DFT results

- ordered Hf0.25Zr0.25Ti0.5O2 [C222, #21]: PBE formation energy -3.27 eV per atom